| compound | space group | method | remark | result |
|---|---|---|---|---|
| Mo2SeS3 | P3m1 | r²SCAN and r²SCAN+rVV10 | signs depend on the cell's orientation | linear electro-optic coefficient r33 -2.75 pm/V; linear electro-optic coefficient r51 -0.16 pm/V; linear electro-optic coefficient r22 0.10 pm/V; linear electro-optic coefficient r13 -0.08 pm/V |
| NbCa5N5 | Cm | DFT (r2SCAN) | signs depend on the cell's orientation | linear electro-optic coefficient r23 -1.13 pm/V; linear electro-optic coefficient r42 -1.12 pm/V; linear electro-optic coefficient r21 0.47 pm/V; linear electro-optic coefficient r62 -0.36 pm/V |
| CuAu-ordered GaAlAs2 | P-4m2 | DFT (r2SCAN) | signs depend on the cell's orientation | linear electro-optic coefficient r13 1.69 pm/V; linear electro-optic coefficient r51 1.64 pm/V |
| ZnAl2Te2Se2 | P1 | r²SCAN and r²SCAN+rVV10 | signs depend on the cell's orientation | linear electro-optic coefficient r52 -2.66 pm/V; linear electro-optic coefficient r41 -2.65 pm/V; linear electro-optic coefficient r63 -2.51 pm/V; linear electro-optic coefficient r22 -0.59 pm/V; linear electro-optic coefficient r43 -0.53 pm/V; linear electro-optic coefficient r53 -0.52 pm/V |
| trigermanium tetranitride (Ge3N4) | I-43d | DFT (r2SCAN) | signs depend on the cell's orientation | linear electro-optic coefficient r41 -1.07 pm/V |
| Tb(HCO2)3 | R3m | DFT (r2SCAN) | signs depend on the cell's orientation | linear electro-optic coefficient r22 -2.38 pm/V; linear electro-optic coefficient r51 -1.43 pm/V; linear electro-optic coefficient r33 1.04 pm/V; linear electro-optic coefficient r13 -0.68 pm/V |
| CAs2O5 | P1 | r²SCAN and r²SCAN+rVV10 | signs depend on the cell's orientation | linear electro-optic coefficient r31 -0.66 pm/V; linear electro-optic coefficient r51 0.51 pm/V; linear electro-optic coefficient r52 0.44 pm/V; linear electro-optic coefficient r63 0.35 pm/V; linear electro-optic coefficient r21 -0.31 pm/V; linear electro-optic coefficient r61 0.12 pm/V |
| Zr2(AsO4)2(SO4) | Cc | DFT (r2SCAN) | signs depend on the cell's orientation | linear electro-optic coefficient r11 0.84 pm/V; linear electro-optic coefficient r31 0.74 pm/V; linear electro-optic coefficient r53 0.71 pm/V; linear electro-optic coefficient r13 -0.68 pm/V; linear electro-optic coefficient r62 0.54 pm/V; linear electro-optic coefficient r42 0.46 pm/V |
| Ag2ZnSiS4 | Pc | DFT (r2SCAN) | signs depend on the cell's orientation | linear electro-optic coefficient r11 2.78 pm/V; linear electro-optic coefficient r21 -1.48 pm/V; linear electro-optic coefficient r62 -1.43 pm/V; linear electro-optic coefficient r53 -1.39 pm/V; linear electro-optic coefficient r31 -1.36 pm/V; linear electro-optic coefficient r23 0.72 pm/V |
| Ru3Ti2Sb2 | R3m | DFT (r2SCAN) | signs depend on the cell's orientation | linear electro-optic coefficient r33 -1.11 pm/V; linear electro-optic coefficient r51 0.72 pm/V; linear electro-optic coefficient r13 0.32 pm/V; linear electro-optic coefficient r22 -0.26 pm/V |
| GaIn7P8 | F-43m | r²SCAN and r²SCAN+rVV10 | signs depend on the cell's orientation | linear electro-optic coefficient r41 2.16 pm/V |
| holmium aluminium borate (HoAl3(BO3)4) | R32 | DFT (r2SCAN) | signs depend on the cell's orientation | linear electro-optic coefficient r11 -1.37 pm/V; linear electro-optic coefficient r41 -0.12 pm/V |
| Al2Zn3S6 | R3 | DFT (r2SCAN) | signs depend on the cell's orientation | linear electro-optic coefficient r33 -1.00 pm/V; linear electro-optic coefficient r51 0.84 pm/V; linear electro-optic coefficient r13 0.68 pm/V; linear electro-optic coefficient r11 0.54 pm/V; linear electro-optic coefficient r41 0.11 pm/V; linear electro-optic coefficient r22 -0.03 pm/V |
| Mg4P6N12Te | I-43m | DFT (r2SCAN) | signs depend on the cell's orientation | linear electro-optic coefficient r41 -0.82 pm/V |
| Al2CaSrSi2N6 | P1 | DFT (r2SCAN) | signs depend on the cell's orientation | linear electro-optic coefficient r33 -0.28 pm/V; linear electro-optic coefficient r62 0.26 pm/V; linear electro-optic coefficient r12 -0.25 pm/V; linear electro-optic coefficient r63 -0.23 pm/V; linear electro-optic coefficient r41 -0.23 pm/V; linear electro-optic coefficient r23 0.20 pm/V |
| NaVO2F2 | P21 | DFT (r2SCAN) | signs depend on the cell's orientation | linear electro-optic coefficient r22 63.8 pm/V; linear electro-optic coefficient r12 5.50 pm/V; linear electro-optic coefficient r61 1.70 pm/V; linear electro-optic coefficient r52 -1.68 pm/V; linear electro-optic coefficient r32 1.24 pm/V; linear electro-optic coefficient r43 -1.23 pm/V |